Computed values

Q: What does r2SCAN on PBEsol geometries give for antisite disorder in CuAl2 (space group I4/mcm) (long-range order parameter 0.89, where 1 is ordered and 0 random)?
A: The electronic density of states at the Fermi energy, N(E$_F$) is 0.31 states/(eV atom) and the excess energy per atom over the defect-free crystal is 0.032 eV per atom.

Q: What does PBEsol on rescaled r2SCAN geometries give for a free-standing 0.66 nm thick (100) film of CoSi (space group P213) (12 atomic layers, both faces Co/Si-terminated and cut 0.87 Å above the next Co/Si layer) (remark: functionals differ widely on its moments)?
A: The electronic density of states at the Fermi energy, N(E$_F$) is 0.795 states/(eV atom).